DFT results

r2SCAN+rVV10 with PBEsol's Born charges and ε∞ gives a TiO2/HfO2 superlattice (rutile phase, (001) stacking) (1 and 1 cation planes in turn, stress-free, space group Cmm2, the ideal rutile cell's axes a ≤ b, single domain at 0 K and fixed strain) (remark: this method missed its lab check; the cell is polar, so this may be a frozen ferroelectric's response; undoped rutile TiO2 comes out much too soft) a mean out-of-plane relative permittivity over a field sweep of ±1 MV cm⁻¹ of 30.3, a polarization induced by 1 MV/cm (normal to the layers, in the stiffer sense) of 2.53 μC/cm², an energy density stored at 1 MV/cm (normal to the layers, in the stiffer sense) of 1.26 J/cm³, a polarization induced by 1 MV/cm (normal to the layers, in the softer sense) of 2.66 μC/cm² and an energy density stored at 1 MV/cm (normal to the layers, in the softer sense) of 1.34 J/cm³. PBEsol on rescaled r2SCAN geometries gives the Al–O complex, with Al substituting for Si and O sitting off-center in the Ni vacancy, in nickel monosilicide (Pnma, orthorhombic) (MnP structure, 96-atom host supercell) (remark: not checked against measurements; may include binding to the vacancy beside O; only an order of magnitude, with no vibrational entropy) a log₁₀ K_pair at 100 °C (dilute-limit equilibrium ratio of pair concentration to the product of isolated-solute concentrations, all per host atom) of 8.6 and a log₁₀ K_pair at 400 °C (dilute-limit equilibrium ratio of pair concentration to the product of isolated-solute concentrations, all per host atom) of 5.0. r2SCAN+rVV10 predicts that a slab model of the tetragonal Hf0.5Zr0.5O2 (112) surface (P42/nmc, free-standing, 16 cation layers) (orientation given in the axes of a 3.6 × 3.6 × 5.2 Å cell, Hf planes alternating with Zr planes, both faces clean) (remark: not checked against measurements; it may have no barrier to the lower form; only metastable) has a mean bond length in cation plane 7 from each surface, averaged over both sides of 2.152 Å and a mean bond length in cation plane 8 from each surface, averaged over both sides of 2.149 Å. r²SCAN gives the bound vacancy–argon pair in molybdenum (Im-3m, cubic) (Ar coordinated by 14 Mo) (remark: rough, from a coarse k-mesh) an Ω_rel of 3.5 Å³. r²SCAN gives an In atom (neighbours O at 2.06, 2.15, 2.17, 2.18, 2.42 and 2.50 Å; nearest metal In at 3.11 Å; 3.95 Å from the defect) at an O vacancy (charge +1; the missing O was bonded to 2 In, 1 Ga and 1 Zn; nearest metals Ga at 1.5 Å, Zn at 2.0 Å, In at 2.1 Å, In at 2.6 Å and Zn at 3.3 Å) in melt-quenched amorphous InGaZnO4 (quench rate 3 K/ps) (remark: a learned potential made the glass; this form is never the stable one in HSE06) a spin-up minus spin-down s-electron count in the atomic PAW sphere of 0.003 electrons, a p-projected spin density integrated over the atomic PAW sphere of 0.002 electrons and a net spin of d character in the atom's projector augmented-wave sphere of 0.002 electrons. PBE0-D3(BJ) gives the gas-phase reaction Co(MeCp)(C2H4)2 + NH3 → Co(NH2)(C2H4)2 + MeCpH (remark: not checked against measurements) a ΔH(298 K) of reaction of 114.2 kJ/mol and a ΔS of reaction at T = 298 K and p = 1 bar of 80 J/(mol K). HSE06 gives the Ga_Si defect in α-quartz silicon dioxide (charge 0, spin 1/2, about C1 symmetry, nucleus: O with 2 Si at 1.59 to 1.63 Å, 2.54 Å from the atom with the most spin) (remark: HSE06, which gave the structure, may spread the hole too far) a p-projected spin magnetization within the atom's PAW sphere of 0.069 electrons. DD-PBE0 on HSE06 geometries predicts that a nearest-neighbor Ge_Si–O_i pair in beta-silicon nitride (charge -1, spin 1/2, about C1 symmetry, nucleus: Si with 1 O at 1.76 Å and 4 N at 1.77 to 1.90 Å, 1.76 Å from the atom with the most spin) (remark: this charge is never the stable one) has a N↑ − N↓ in the atom's Voronoi cell of -0.011 electrons. r²SCAN gives substitutional F at the O site in a-InGaZnO with In:Ga:Zn = 1:3:6 (charge -1, as a fluoride ion, with two electrons trapped near it, with F bonded to Zn at 1.99 Å, Zn at 2.03 Å, Zn at 2.37 Å) (remark: a learned potential made the glass; in a larger cell the conduction band may take its electrons) a harmonic frequency of the defect's highest localized mode with the host clamped of 372 1/cm and a net charge on that F (Bader partitioning) of -0.79 e. r²SCAN gives Mg/Zr co-substituted wurtzite AlN with cation-site fractions of 8.33% Mg and 8.33% Zr (no applied stress, one SQS realization with cell contents Al40Mg4Zr4N48, uniformly poled (one domain)) (remark: not checked against measurements) a piezoelectric coefficient e33 of 1.85 C/m2, a piezoelectric coefficient e31 of -0.64 C/m2, a piezoelectric coefficient e15 of -0.31 C/m2 and an effective piezoelectric stress coefficient e31,f of a clamped film of -1.33 C/m2. rev-vdW-DF2 gives the reaction (1/4) W4Cl16S4(cr) → WCl4S(g) (crystal of discrete molecules packed in P21/c, 2 f.u. in the primitive cell) (remark: this method missed its lab check on differences between like compounds; this functional's sublimation energies depend on the pseudopotentials) a magnitude of the static lattice energy (vibrations neglected) of 86.0 kJ/mol and an enthalpy of sublimation at 298 K of 81.0 kJ/mol. HSE06-D3(BJ)//r2SCAN+rVV10 predicts that a neutral As atom on Ge's site in hydrogen-terminated Ge(110) surface (1.36 nm² supercell) (remark: r2SCAN+rVV10 missed its lab check) has a segregation energy from the sixth atomic layer to the top atomic layer, negative if favourable of 0.21 eV, a subsurface segregation energy from layer 6 to layer 2, negative if favored of 0.08 eV, an energy change on moving the atom from the sixth layer to the third layer of 0.03 eV, an energy of the atom in the fourth layer relative to the sixth layer of 0.00 eV and a segregation energy from the sixth atomic layer to the top atomic layer, with that site's H gone to the gas as ½ H2 (negative if favourable) of -1.28 eV.